formula	case	method	remark	result
solid Ag2(thd)2(PEt3)2	molecular crystal, space group P-1, 2 formula units per primitive cell	rev-vdW-DF2	-	shortest non-bonded Ag...C distance between molecules 3.59 angstrom
gas-phase reaction InMe2(NHMe) → InHMe2 + HN=CH2	-	ωB97M(2)//PBE0-D3(BJ)	not checked against measurements	ΔH‡_298K for a single step 143.6 kJ mol⁻¹
CH3I adsorbate on the Co/Si-terminated CoSi2(110) facet	-	RPBE//rev-vdW-DF2	the same calculation in rev-vdW-DF2 missed its lab check	adsorption energy, with more negative values meaning stronger binding -0.23 eV; E_form (ref. CH4(g), HI(g), H2(g)) 0.50 eV
perovskite LaAlO3	(111) film at 0% biaxial strain, space group C2/c, pseudocubic axes a ≤ b ≤ c, single domain at 0 K and fixed strain	r2SCAN+rVV10 with PBEsol's Born charges and ε∞	not checked against measurements; its symmetry isn't settled	mean static relative permittivity 26.3; total (electronic + ionic) out-of-plane dielectric constant 25.5; static κ along the a axis 26.0; zero-frequency dielectric constant for E ∥ b 26.4; c-axis static dielectric constant 26.5